Computed values

r2SCAN+rVV10 gives Co2Ge3Te3 (No. 148) a crystal density of 7.27 g/cc, a ΔE vs. competing phases of 17 meV atom⁻¹ and an E_coh of 3.86 eV/atom.